rhombohedral CaCrF6 [No. 148], Bi-on-Ca substitution, 1 out of 4 | r2SCAN meta-GGA (remark: doubtful) | substitutional energy 4.1 eV
half-Heusler TiPtGe, Mg-on-Ge substitution, 1 out of 8 | r2SCAN meta-GGA | substitutional energy 1.8 eV
triclinic Co7Al12 [No. 2], Ga-on-Al substitution (site 4 of 6), 1 out of 24 | DFT (PBEsol) | substitutional energy 0.2 eV
hexagonal ZrNi6Si4 [No. 187], Sn-on-Si substitution (6-fold site), 1 out of 12 | PET-MAD-S 1.6 (machine-learned potential) | substitutional energy 1.9 eV